At the HSE06 ΔSCF on r2SCAN+rVV10 geometries level, a surface N atom (bonded to 3 H and Si; donating an H bond to I, donating an H bond to N; level with the adsorbate-free surface's top heavy atom) beside reacted HI (split into I (with no bond to the surface) and H (on N)) on β-Si₃N₄(0001) surface with 6.0 NH₂ and 6.0 NH groups per nm² (adsorption density 0.67 nm⁻²) (remark: its lab check passed, but had no case like this; other products may be lower) shows a core-level N 1s binding energy (from the vacuum level of the adsorbate-free surface, calibrated to one measured line) of 404.06 eV and a core-level N 1s binding-energy shift (relative to the substrate's own line) of 3.62 eV.